Computed values

rev-vdW-DF2//r²SCAN+rVV10 run on Cl-covered monoclinic HfO2(-111), 9.2 Cl atoms/nm², reaction Hf(HCOO)3* + Cl* → Hf vacancy + HfCl(HCOO)3(g) at a top Hf atom (originally bonded to 4 O and 3 Cl), 1.31 nm^2 surface supercell (remark: not checked against measurements; includes the strain of a crowded layer; may include a rearrangement of the surface) finished: desorption energy of the etching product = 2.73 eV
r²SCAN+rVV10 run on ZnF2(110), reaction Zn(hfac)* + F* → Zn vacancy + ZnF(hfac)(g) at a top Zn atom (originally bonded to 5 F), 1.65 nm² cell (remark: not checked against measurements) finished: desorption energy of the etching product = 4.15 eV
r²SCAN+rVV10 run on InF3(01-12), reaction In(hfac)2* + F* → In vacancy + InF(hfac)2(g) at a top In atom (originally bonded to 6 F), 1.17 nm² cell (remark: not checked against measurements; a state may be metastable; crowded by its periodic images) finished: desorption energy of the etching product = 3.75 eV
HSE06-D3(BJ)//r²SCAN+rVV10 run on fluorinated α-Al2O3(0001), with 10.2 F per nm², reaction Al(HCOO)2* + F* → Al vacancy + AlF(HCOO)2(g) at a top Al atom (originally bonded to 3 F and 3 O), in a rebuilt form of the surface, 1.37 nm² cell (remark: not checked against measurements; the starting site has a lower form; the surface has many rebuilt forms, and lower ones may exist) finished: desorption energy of the etching product = 5.87 eV
HSE06-D3(BJ)//r²SCAN+rVV10 run on fluorinated m-ZrO2(-111) with 18.0 F/nm², reaction Zr(hfac)2* + 2 F* → Zr vacancy + ZrF2(hfac)2(g) at a top Zr atom (originally bonded to already come out onto the surface, 6.4 Å from its site, and has 6 F), for a reconstructed variant of the surface, lateral cell area 1.33 nm² (remark: not checked against measurements; crowded by its periodic images; the surface has many rebuilt forms, and lower ones may exist; the surface is metastable, as it has a lower form) finished: desorption energy of the etching product = 2.99 eV
r²SCAN+rVV10 run on fluorinated wurtzite ZnO(10-10), with 11.9 F per nm², reaction Zn(NH3)2* + 2 F* → Zn vacancy + ZnF2(NH3)2(g) at a top Zn atom (originally bonded to 4 F and 1 O), 1.34 nm² cell (remark: not checked against measurements; the surface is metastable, as it has a lower form) finished: desorption energy of the etching product = 3.52 eV
RPBE//r²SCAN+rVV10 run on (0001) LaF3, reaction La(hfac)* + 2 F* → La vacancy + LaF2(hfac)(g) at a top La atom (originally bonded to 9 F), 1.33 nm^2 surface supercell (remark: not checked against measurements) finished: desorption energy of the etching product = 2.11 eV
rev-vdW-DF2//r²SCAN+rVV10 run on Cu(111) slab with an adatom, reaction CuCl(PF3)* → CuCl(PF3)(g) at the added Cu atom (originally bonded to 3 Cu), 1.37 nm^2 surface supercell (remark: not checked against measurements) finished: desorption energy of the etching product = 1.52 eV
r²SCAN+rVV10 run on (10-14) NiCl2, reaction Ni(hfac)2* → Ni vacancy + Ni(hfac)2(g) at a top Ni atom (originally bonded to 5 Cl), 1.44 nm^2 surface supercell (remark: not checked against measurements; a structure isn't fully relaxed; another spin state is close in energy; crowded by its periodic images) finished: desorption energy of the etching product = 2.12 eV
rev-vdW-DF2//r²SCAN+rVV10 run on AlF3/α-AlF3(01-12) with one AlF3 unit added, reaction Al(Me2amd)* + 2 F* → AlF2(Me2amd)(g) (Me2amd = N,N'-dimethylacetamidinate) at the added Al atom (originally bonded to 5 F), 1.92 nm^2 surface supercell (remark: not checked against measurements; a state may be metastable) finished: desorption energy of the etching product = 2.52 eV
HSE06-D3(BJ)//r²SCAN+rVV10 run on fluorinated β-Ga2O3(010), with 11.6 F per nm², reaction Ga(SCH3)3* → Ga vacancy + Ga(SCH3)3(g) at a top Ga atom (originally bonded to 3 F and 2 O), 1.37 nm² cell (remark: not checked against measurements; a state may be metastable; the surface is metastable, as it has a lower form) finished: desorption energy of the etching product = 5.17 eV
RPBE//r²SCAN+rVV10 run on pristine CaO(100) surface, reaction Ca(acac)2* + 2 H* (on O) → Ca vacancy holding 2 H + Ca(acac)2(g) at a top Ca atom (originally bonded to 5 O), 1.37 nm^2 surface supercell (remark: not checked against measurements) finished: desorption energy of the etching product = 1.14 eV
rev-vdW-DF2//r²SCAN+rVV10 run on (10-14) FeCl2, reaction Fe(PMe3)2* + 2 Cl* → Fe vacancy + FeCl2(PMe3)2(g) at a top Fe atom (originally bonded to 5 Cl), 1.50 nm^2 surface supercell (remark: not checked against measurements; includes a rearrangement of the surface; its electronic state is in doubt; the vacancy's form may be peculiar to r2SCAN+rVV10) finished: desorption energy of the etching product = 0.79 eV
r²SCAN+rVV10 run on (100) HfF4, reaction HfBr* + 3 F* → Hf vacancy + HfF3Br(g) at a top Hf atom (originally bonded to 6 F), 1.52 nm^2 surface supercell (remark: not checked against measurements) finished: desorption energy of the etching product = 3.58 eV
r²SCAN+rVV10 run on HfF4(100), reaction Hf(acac)3* + F* → Hf vacancy + HfF(acac)3(g) at a top Hf atom (originally bonded to 6 F), 1.52 nm² cell (remark: not checked against measurements; a state may be metastable) finished: desorption energy of the etching product = 4.20 eV
ωB97M-V//r²SCAN+rVV10 run on β-ZrF4(100) plus one ZrF4 formula unit, reaction Zr(C2H5)* + 3 F* → ZrF3(C2H5)(g) at the added Zr atom (originally bonded to 6 F), 1.54 nm^2 surface supercell (remark: not checked against measurements) finished: desorption energy of the etching product = 2.37 eV